B7 Br3 Cl3 Co1 Mn1 Mo4 N7 Ni1 S7 Se1 (P3)
functional: r2SCAN+rVV10
mass per unit volume: 4.00 g cm⁻³
E_hull (compound itself excluded from the hull): 21 meV per atom
atomisation energy per atom: 5.37 eV per atom

N2 Ta3 (P31m)
functional: r2SCAN
mass per unit volume: 15.46 g cm⁻³
E_hull (compound itself excluded from the hull): 50 meV per atom
atomisation energy per atom: 7.80 eV per atom
N(EF): 0.29 per eV per atom

N5 V2 Zn3 (Cmc2_1)
functional: r2SCAN
mass per unit volume: 5.33 g cm⁻³
E_hull (compound itself excluded from the hull): 55 meV per atom
atomisation energy per atom: 4.39 eV per atom

DyAl2PBr6 (Cmcm)
functional: r2SCAN+rVV10
mass per unit volume: 3.57 g cm⁻³
E_hull (compound itself excluded from the hull): 156 meV per atom

CaCu3SnTc3O12 (P21/m)
functional: r2SCAN+U
mass per unit volume: 6.46 g cm⁻³
E_hull (compound itself excluded from the hull): 15 meV per atom

B2 Ge1 Se5 (C2)
functional: r2SCAN+rVV10
mass per unit volume: 5.06 g cm⁻³
E_hull (compound itself excluded from the hull): 81 meV per atom
atomisation energy per atom: 3.93 eV per atom

La1 Se2 (P4/nmm)
functional: r2SCAN+rVV10
mass per unit volume: 6.43 g cm⁻³
atomisation energy per atom: 5.22 eV per atom
N(EF): 0.151 per eV per atom

Pb2ScOsO6 (Ima2)
functional: r2SCAN
mass per unit volume: 8.51 g cm⁻³
E_hull (compound itself excluded from the hull): 121 meV per atom
atomisation energy per atom: 5.26 eV per atom
N(EF): 0.25 per eV per atom

P5 Ti2 V3 (P6_3/mmc), without spin polarization
functional: r2SCAN+rVV10
mass per unit volume: 4.72 g cm⁻³
atomisation energy per atom: 5.24 eV per atom
N(EF): 0.805 per eV per atom

Zn2AuSbO6 (P21/c)
functional: r2SCAN+rVV10
mass per unit volume: 7.80 g cm⁻³
E_hull (compound itself excluded from the hull): 30 meV per atom
atomisation energy per atom: 3.99 eV per atom

Pt1 Se2 Sr1 (R-3)
functional: r2SCAN
mass per unit volume: 7.26 g cm⁻³
E_hull (compound itself excluded from the hull): 265 meV per atom
atomisation energy per atom: 4.25 eV per atom

N2 O7 Zr1 (Pna2_1)
functional: r2SCAN+rVV10
mass per unit volume: 3.16 g cm⁻³
E_hull (compound itself excluded from the hull): 49 meV per atom
atomisation energy per atom: 4.82 eV per atom

SrO2 (I4/mmm)
functional: r2SCAN
mass per unit volume: 4.76 g cm⁻³
E_hull (compound itself excluded from the hull): 9 meV per atom
atomisation energy per atom: 4.58 eV per atom
measured: density = 4.78 g/cm³

RbPbCl3 (Cmcm)
functional: r2SCAN+rVV10
mass per unit volume: 4.27 g cm⁻³
E_hull (compound itself excluded from the hull): 21 meV per atom
atomisation energy per atom: 3.37 eV per atom

As3 Cr1 Fe3 (C2/m)
functional: r2SCAN+rVV10
mass per unit volume: 7.09 g cm⁻³
E_hull (compound itself excluded from the hull): 72 meV per atom
atomisation energy per atom: 4.08 eV per atom
N(EF): 0.39 per eV per atom

Nb2 Sb1 Ti3 (P321)
functional: r2SCAN
mass per unit volume: 7.00 g cm⁻³
E_hull (compound itself excluded from the hull): 4 meV per atom
atomisation energy per atom: 5.20 eV per atom
N(EF): 1.00 per eV per atom